Simulation summary

According to EAM (force field), Ag8Fe (I4/mmm) (remark: not the ground state) has a bulk modulus of 116 GPa.
According to MACE-MPA-0 (machine-learned potential), NbNi<sub>6</sub>Ge<sub>6</sub> (P6/mmm, hexagonal) has a bulk modulus of 156 GPa.
According to PET-OMat-S (machine-learned potential), Rb2Cu2HfTe4 (C2/m) has a bulk modulus of 29 GPa.
According to PBEsol, Li<sub>3</sub>ScAs<sub>2</sub> (P-3m1, trigonal) has a bulk modulus of 61 GPa.